GaAl2C in P63/mmc was studied in rMS-RPBEl, where its electronic density of states near the Fermi level (within about 0.2 eV) equals 0.215 states/eV per atom. epsilon-dititanium nitride in P42/mnm was studied in DFT (PBEsol), where its electronic density of states near the Fermi level (within about 0.2 eV) equals 0.483 states/eV per atom.